Simulation summary

According to N12, WMo4S4Se6 (Cm) has a hole conductivity effective mass (directional harmonic mean) of 0.889 m0.

At the TM level, Ni$_{3}$Rh (P6$_{3}$/mmc, hexagonal) (remark: doubtful: it includes the strain energy of another functional's geometry) shows a formation energy of 0.04 eV/atom.